| Compound | Space group | Functional | Remark | Result |
|---|---|---|---|---|
| Cs2MgFeH6 | #164 | PET-OMat-S (machine-learned potential) | - | shear modulus (Hill average) 8.04 GPa; Young's modulus (Hill average) 21.12 GPa; elastic constant C11 38.64 GPa; elastic constant C12 12.33 GPa; elastic constant C13 -6.89 GPa; elastic constant C33 102.7 GPa |
| La2Zn3Al6 | P-62m | PET-OMat-S (machine-learned potential) | - | shear modulus (Hill average) 48.95 GPa; Young's modulus (Hill average) 119.2 GPa; elastic constant C11 142.3 GPa; elastic constant C12 34.80 GPa; elastic constant C13 39.30 GPa; elastic constant C33 121.4 GPa |
| Mn5BeTe6 | Cm | MACE-MPA-0 (machine-learned potential) | not the ground state | shear modulus (Hill average) 15.49 GPa; Young's modulus (Hill average) 41.53 GPa; highest zone-centre vibration of the computed cell 398.2 cm⁻¹; energy of mixing from BeTe and MnTe in the F-43m structure 24.20 meV/atom; Poisson's ratio (Hill average) 0.340; longitudinal speed of sound in a polycrystal 3.710 km/s |
| CsKTl2Se4 | I422 | PET-MAD-S 1.6 (machine-learned potential) | - | shear modulus (Hill average) 11.89 GPa; Young's modulus (Hill average) 29.99 GPa; highest zone-centre vibration of the computed cell 194.0 cm⁻¹; energy of mixing from KTlSe2 and CsTlSe2 in the I4/mcm structure 12.77 meV/atom; Poisson's ratio (Hill average) 0.261; longitudinal speed of sound in a polycrystal 2.538 km/s |